Simulation summary

| Formula | System | Theory | Remark | Monolayer thickness (top atom of the uncoated surface to top atom of the molecules, excluding H) [Å] |
|---|---|---|---|---|
| bare (110)-oriented RuAl surface | ordered monolayer of the thiol C6H5F9S (R-SH → RS* + ½ H2, R = 1H,1H,2H,2H-perfluorohexyl), surface density 3.19 molecules per nm², 2 in each cell | rev-vdW-DF2 | this kind of calculation missed its lab check; r2SCAN+rVV10's magnetism here may be an artefact | 8.5 |